Computed values

P₃O₂F₁₁ (P1) (NM calculation) was studied in r2SCAN+D4, where its energy of formation equals -2.7 eV/atom.
orthorhombic thallium(I) pertechnetate (Pnma) was studied in r²SCAN, where its energy of formation equals -1.5 eV/atom.